Calculated properties

TaMoCN [P-6m2], (11-20) facet, 4.4 Å thick film by GGA-PBEsol → γ_surf 3.1 J/m²
MgCdSe2 [R3m], (11-20) surface, 4.3 Å film by MACE-MPA-0+D3(BJ) (machine-learned potential) → γ_surf 0.5 J/m²
Ga2AlAs3 [I-4m2], (100) facet, 6.1 Å thick film by GGA-PBE → γ_surf 0.7 J/m²
beta-LiAl [Fd-3m], (110) surface, 4.5 Å film by GGA-PBE → γ_surf 0.7 J/m²
Co3Se4 [C2/m], (001) surface, 10.6 Å film by rSCAN (remark: doubtful: it includes the strain energy of another functional's geometry) → γ_surf 1.3 J/m²
Ru2Pt [Immm], (010) facet, 7.6 Å thick film by SevenNet-l3i5 (machine-learned potential) → γ_surf 2.6 J/m²
zinc-blende ZnSe [F-43m], (110) surface, 8.0 Å film by TPSS (remark: doubtful: it includes the strain energy of another functional's geometry) → γ_surf 0.3 J/m²; vs experiment: surface energy 0.6 J/m² ((110) face, fracture energy, fracture experiments)
α-cristobalite SiO2, (001) facet, 15.8 Å thick film by MACE-MPA-0+D3(BJ) (machine-learned potential) → γ_surf 2.1 J/m²; vs experiment: SiO2 (amorphous): mean surface energy 0.259 J/m² (296 K, heat of solution)